Simulation summary

ordered Sn0.125Si0.375Ge0.5 (No. 215) (biaxial ε∥ = +2%, (001) plane) was studied in GFN1-xTB (tight binding), where its energy relative to the unstrained structure equals 5.958 meV/atom and its average in-plane stress (tensile positive) equals 1.946 GPa.
ordered Ga0.125Al0.875As (No. 115) (biaxial ε∥ = +1%, (001) plane) was studied in PBEsol, where its lowest optical phonon frequency at Γ (imaginary shown as negative) equals 78.37 cm-1.
NbPF (No. 65) (under uniaxial strain of -3.6% in the [010] direction) was studied in PBEsol (remark: doubtful), where its energy relative to the unstrained structure equals 23.67 meV/atom.
Within Tersoff (force field), Ge2Si (C2/m) (+1% biaxial strain in the (001) plane, other dimensions held) is found to have an energy relative to the unstrained structure of 2.679 meV/atom and an average in-plane stress (tensile positive) of 1.934 GPa.
VSSe (No. 187) (biaxial ε∥ = +1%, (0001) plane) was studied in LDA (VWN), where its net spin moment equals 0.11 μ_B/atom.
AuScAg2 (Fm-3m) was studied in r²SCAN, where its cell volume per atom equals 18.1 A^3/atom.
Within PBEsol, TiTaC2 (No. 10) (under uniaxial strain of +0.75% in the [001] direction) is found to have a D(E) averaged from about 0.4 eV below to about 0.4 eV above EF of 0.286 states/eV per atom, an energy relative to the unstrained structure of 0.871 meV/atom and a uniaxial stress (tension positive) of 3.660 GPa.
Within vdW-DF-C09, AlBN2 (No. 187) is found to have a computed smallest valence-to-conduction band gap at the same k-point of 2.382 eV.